First-principles data

Formula & Space group & Functional & Distance to the convex hull [meV/atom] & Crystal binding energy relative to isolated atoms [eV per atom] & D_calc [g/cm³] \\
\hline
Cs2RbAgCl4 & Cmcm & r²SCAN+rVV10 & 75 & 3.19 & 3.51 \\